First-principles data

Formula & Case & Functional & Remark & Result \\
\hline
the reaction Si3H8* → SiH3SiH2* + SiH3* on Si-terminated C54-TiSi2(111) & - & harmonic transition-state theory on RPBE//rev-vdW-DF2 & an earlier saddle may be higher; it probably has a faster way to split & log10 of the reverse rate coefficient in s⁻¹ per surface site at 300 °C, for unit coverages of the reacting species 5.4; log10 of the reaction probability per gas-surface collision at 300 °C -12.2 \\
Cl on Se's site beside Cl on Se's site in the same plane in free-standing monolayer 2H-WSe2 & - & dielectric-dependent range-separated hybrid r2SCAN & such values missed their lab check & (-1/0) defect level above the top of the valence band 2.06 eV; (-1/0) defect level below the bottom of the conduction band 0.52 eV; (0/-1) charge transition level relative to the vacuum level -3.71 eV \\
elementary step CH3CHCH2* + * → CH2CHCH2* + H* on Mo(321) & - & harmonic transition-state theory on r2SCAN+rVV10//rev-vdW-DF2 & the same calculation in rev-vdW-DF2 missed its lab check on barriers & log10 k_fwd (s⁻¹) at 200 °C 10.2; log10 k_fwd (s⁻¹) at 300 °C 10.7; log10 k_fwd (s⁻¹) at 400 °C 11.1; log10 of the reverse rate coefficient in s⁻¹ per surface site at 300 °C, for unit coverages of the reacting species 2.0; log10 of the reaction probability per gas-surface collision at 300 °C 0.0 \\
gas-phase reaction AlCl2(NEt2) → AlCl2(NHEt) + C2H4 & - & ωB97M-V//PBE0-D3(BJ) & not checked against measurements & molar enthalpy of reaction, Δ_rH_m, at 298 K 72.0 kJ mol⁻¹; Gibbs free energy of reaction at 298 K and 1 bar 21 kJ mol⁻¹; Gibbs free energy of reaction at 500 K and 1 bar -16 kJ mol⁻¹; Gibbs free energy of reaction at 700 K and 1 bar -51 kJ mol⁻¹ \\
amorphous indium-gallium oxide (1:2 In:Ga) & O atom (neighbours Ga at 1.85 Å (which has 3 O), Ga at 1.87 Å (4 O), Ga at 2.06 Å (6 O); 2.7 Å from the defect) at an O vacancy (charge +1; the missing O was bonded to 1 In and 2 Ga; nearest metals Ga at 1.5 Å, Ga at 1.9 Å, In at 2.4 Å, Ga at 3.5 Å and Ga at 3.5 Å) & HSE06 on r2SCAN geometries & a learned potential made the glass; this form is never the stable one in HSE06 & Ns↑ − Ns↓ in the atom's PAW sphere 0.004 electrons; p-projected spin density integrated over the atomic PAW sphere 0.062 electrons \\
a-In–Ga–Zn–O with cation ratio In:Ga:Zn = 5:1:6 & In atom (bonded to 6 O; 3.57 Å from the defect) at an O vacancy holding one H (charge -1; as H on metal; the missing O was bonded to 1 In and 3 Zn; nearest metals Zn at 1.6 Å, Zn at 1.8 Å, In at 2.0 Å, Zn at 2.2 Å and Zn at 3.1 Å) & r2SCAN & not checked against measurements; a learned potential made the glass; it may ionize in a larger cell; metals trap two of the electrons, and in HSE06 such forms are almost never as stable as charge +1; without the cell's charged background, about 0.2 eV higher per unit of positive charge; with the core hole its sign may differ & In 1s binding energy shift in the initial-state approximation, relative to the In mean in the pristine film 0.04 eV; initial-state In 1s core-level shift (CLS) from the same atom's binding energy in the pristine structure -0.09 eV \\
a-In–Ga–Zn–O with cation ratio In:Ga:Zn = 1:1:4 & O atom (neighbours Zn at 1.90 Å (which has 4 O), Zn at 1.99 Å (4 O), In at 2.16 Å (6 O); 3.13 Å from the defect) at interstitial H (charge -1; as H on metal; nearest metals Zn at 1.7 Å, In at 1.9 Å, Zn at 2.5 Å, In at 2.9 Å and Zn at 3.2 Å) & r2SCAN & such values missed their lab check; a learned potential made the glass; usually not the lowest form at this charge; the sign means little, as η is near 1 & ¹⁷O QCC (C_Q) 4.61 MHz; quadrupolar asymmetry parameter ηQ 0.95 \\
gas-phase dissociative electron attachment e⁻ + AlMeEt → AlMe + C2H5⁻ & - & CCSD(T)//ωB97X-D3(BJ) & not checked against measurements & thermochemical threshold at 0 K 1.81 eV \\